With GFN1-xTB (tight binding), we obtain for PbGeSi4N8 in R3m a hole effective mass mh* harmonically averaged over directions of 2.953 m₀.